Computed values

r²SCAN run on trigonal Mo3MnGa2C2 (P3m1), (11-20) surface, 4.5 Å thick film finished: work function = 4.02 eV
r²SCAN run on tetragonal Ta2WCu (P4/mmm), (110) surface, 9.2 Å thick film finished: work function = 4.80 eV
GGA-PBEsol run on tetragonal NiAg2Zn5 (I4/mmm), (100) surface, 4.0 Å thick film finished: work function = 4.24 eV
r2SCAN+SOC run on monoclinic WMo10 (C2/m), (100) surface, 4.8 Å thick film finished: work function = 4.18 eV